We ran an optimally tuned hybrid (PBE-based, with a spin-orbit correction) on defect chalcopyrite zinc gallium selenide and found that its calculated excess of the least direct gap over the band gap, by the optimally tuned hybrid is 0.00 eV.
We ran an optimally tuned hybrid (PBE-based, with a spin-orbit correction) on triclinic Ge1 O5 Pb3 (P1, triclinic) and found that its calculated excess of the least direct gap over the band gap, by the optimally tuned hybrid is 0.27 eV.
We ran an optimally tuned hybrid (PBE-based, with a spin-orbit correction) on rhombohedral Li3 Rb1 S4 Ti1 (R3m, rhombohedral) and found that its calculated excess of the least direct gap over the band gap, by the optimally tuned hybrid is 0.21 eV.
When double perovskite Cs2NaInBr6 is calculated with an optimally tuned hybrid (PBE-based, with a spin-orbit correction), the calculated excess of the least direct gap over the band gap, by the optimally tuned hybrid is 0.00 eV.
We ran an optimally tuned hybrid (PBE-based) on chalcopyrite magnesium silicon phosphide (I-42d, tetragonal) and found that its calculated excess of the least direct gap over the band gap, by the optimally tuned hybrid is 0.00 eV, its tuned share of exact exchange at short range is 25.3 % and its spread of the Wannier function that it's tuned on is 2.95 Å².
We ran an optimally tuned hybrid (PBE-based, with a spin-orbit correction) on tetragonal magnesium indium selenide (I-42m, tetragonal) and found that its calculated excess of the least direct gap over the band gap, by the optimally tuned hybrid is 0.00 eV.
When CaO2 (Pna21) is calculated with an optimally tuned hybrid (PBE-based), the calculated excess of the least direct gap over the band gap, by the optimally tuned hybrid is 0.05 eV, the tuned share of exact exchange at short range is 37.6 % and the spread of the Wannier function that it's tuned on is 1.73 Å².
We ran an optimally tuned hybrid (PBE-based, with a spin-orbit correction) on monoclinic Cs2 Pd1 Se4 (C2/m, monoclinic) and found that its calculated excess of the least direct gap over the band gap, by the optimally tuned hybrid is 0.28 eV.
We ran an optimally tuned hybrid (PBE-based) on hexagonal lithium metaaluminate (P63mc, hexagonal) and found that its calculated excess of the least direct gap over the band gap, by the optimally tuned hybrid is 0.00 eV, its tuned share of exact exchange at short range is 36.1 % and its spread of the Wannier function that it's tuned on is 0.85 Å².
When rhombohedral Ba2 Nb1 O6 Tl1 (R-3, rhombohedral) is calculated with an optimally tuned hybrid (PBE-based, with a spin-orbit correction), the calculated excess of the least direct gap over the band gap, by the optimally tuned hybrid is 0.30 eV.
We ran an optimally tuned hybrid (PBE-based, with a spin-orbit correction) on BiSeI (Pnma) and found that its calculated excess of the least direct gap over the band gap, by the optimally tuned hybrid is 0.06 eV.
When orthorhombic Cs2 O3 S2 Si2 (Cmc21, orthorhombic) is calculated with an optimally tuned hybrid (PBE-based, with a spin-orbit correction), the calculated excess of the least direct gap over the band gap, by the optimally tuned hybrid is 0.00 eV.